Crystal; Space group; System; Theory; Nearest-neighbor Cd-C distance (charge state -2) [angstrom]; off-center displacement of Cd (charge state -2) [angstrom]
C; Fd-3m; Cd on C's site; HSE06 hybrid DFT; 1.90; 0.01
4H-silicon carbide; P63mc; substitutional Cd impurity at the Si site (Cd_Si), on the 2b site with 4 C neighbours at a mean 1.89 Å; HSE06 hybrid DFT; 2.14; 0.01